Simulation summary

[r2SCAN + SOC] KTlMo2O8 (space group P-3m1): spin-orbit-induced spin splitting in the valence band = 0.00 meV, α (VB spin splitting) = 0.00 eV Å, spin-orbit-induced spin splitting in the conduction band = 0.00 meV, linear spin-splitting coefficient of the conduction band = 0.00 eV Å